Calculations on ReS4W (space group P-6m2) (on the lattice of TaWS4) with PBE+D3(BJ) yield a density of states within about 0.2 eV of the Fermi level of 0.487 states/eV per atom, a spin polarisation near the Fermi level of 17.22 % and a largest spin moment on one atom of 0.424 μB.